First-principles data

zinc-blende GaN [F-43m] / GGA-PBEsol / static dielectric constant ε$_{0}$: 10.5 [experiment: static permittivity = 9.3 (zincblende)]
CuAgSbO$_{3}$ [Pc] / GGA-PBEsol (remark: doubtful) / static dielectric constant ε$_{0}$: 18.5
CsScH2P2O8 [P21/c], +4.5% uniaxial strain along [100], other dimensions held / r2SCAN meta-GGA / static dielectric constant ε$_{0}$: 8.9
Sc$_{3}$InN$_{4}$ [Pm$\bar{3}$m], -1% (001) biaxial strain / GGA-PBEsol (remark: doubtful) / static dielectric constant ε$_{0}$: 67.0